DFT results

orthorhombic FeCoNi (#44), (100) facet, 4.8 Å thick film by DFT-LDA => average nearest-neighbor distance ⟨d_NN⟩ 2.341 Å, extent of the slab's atomic coordinates along the surface normal 3.478 Å, shortest interatomic distance d_min 2.310 Å